GGA-PBEsol gives Ba2Pb2Sb2O (I4/mmm) a density of states within about 0.2 eV of the Fermi energy of 0.186 states/eV per atom.
GGA-PBEsol gives WCo2Ni (P4/mmm) (+2.4% uniaxial strain along [001], other dimensions held) (remark: doubtful: the average over energy may be far from the value at the Fermi level itself, and can even change the other way) a density of states within about 0.2 eV of the Fermi energy of 0.560 states/eV per atom.
GGA-PBEsol gives the strontium platinum silicide Sr2Pt4Si3 (I-4m2) (-3% (100) biaxial strain, out-of-plane dimension fixed) a density of states within about 0.2 eV of the Fermi energy of 0.556 states/eV per atom, an elastic strain energy of 32.19 meV/atom and a ⟨σ∥⟩ (tension positive) of -9.610 GPa.
HSE gives HfPdP (P-62m) a density of states within about 0.2 eV of the Fermi energy of 0.406 states/eV per atom.
r²SCAN predicts that intermetallic CaAu3Ga (I4mm) has a density of states within about 0.2 eV of the Fermi energy of 0.352 states/eV per atom.
TM gives the hafnium nitride Hf4N3 (R-3m) (+3% (0001) biaxial strain, out-of-plane dimension fixed) a density of states within about 0.2 eV of the Fermi energy of 0.346 states/eV per atom.
GGA-PBEsol gives intermetallic MgPd5In2 (I4/mmm) a density of states within about 0.2 eV of the Fermi energy of 0.362 states/eV per atom, a stiffness matrix element C11 of 242.6 GPa, a stiffness matrix element C12 of 55.57 GPa, a stiffness matrix element C13 of 123.2 GPa, a stiffness matrix element C33 of 201.5 GPa and a stiffness matrix element C44 of 68.82 GPa.
optB86b-vdW gives ordered HfGa0.75Al0.25 (Pmm2) a density of states within about 0.2 eV of the Fermi energy of 0.554 states/eV per atom.
MS-PBEl predicts that Sc2HfNiCu2Al3 (Amm2) ((001)-plane biaxial strain: +2.4%) has a density of states within about 0.2 eV of the Fermi energy of 0.624 states/eV per atom.
GGA-PBEsol predicts that NbMoMgC (P-3m1) has a density of states within about 0.2 eV of the Fermi energy of 0.643 states/eV per atom, a polycrystalline shear modulus in the Voigt-Reuss-Hill approximation of 89.57 GPa, an isotropic Young's modulus in the Voigt–Reuss–Hill (VRH) scheme of 220.0 GPa, a stiffness matrix element C11 of 285.1 GPa, a stiffness matrix element C12 of 83.14 GPa and a stiffness matrix element C13 of 68.79 GPa.
r²SCAN gives intermetallic PtCo3Ga4 (R3) (lattice fixed to that of PtPd3Ga4) a density of states within about 0.2 eV of the Fermi energy of 0.531 states/eV per atom, a degree of spin polarisation around EF of -66.33 % and a maximum site-projected spin moment of 1.424 μ_B.
N12 gives intermetallic TaNb2Cr4Mo (Pmmm) a density of states within about 0.2 eV of the Fermi energy of 0.689 states/eV per atom.